Calculated properties

WPCl, 2D sheet, strained +4% along both in-plane axes
functional: PET-OMAD-S (machine-learned potential)
lowest optical phonon frequency at Γ (imaginary shown as negative): 191.0 cm⁻¹